TM gives a sheet of CdMn2Br6 (space group C2/m) (1 layer) a maximum atom-resolved spin moment of 4.458 μ_B.
PET-OMat-S (machine-learned potential) gives Cu<sub>7</sub>Pt<sub>3</sub> (010) (space group C2/m, No. 12) (3.7 Å film) a γ<sub>surf</sub> of 1.7 J m-2.
HSE12 gives S substituting for P in In4NP2As (space group Pmm2) (1 in 8) a N(E) within ~0.4 eV of E<sub>F</sub> of 0.085 states/eV per atom.
rev-vdW-DF2 gives Y2CSe (space group P63/mmc) a computed electronic gap between occupied and empty levels of 0.000 eV.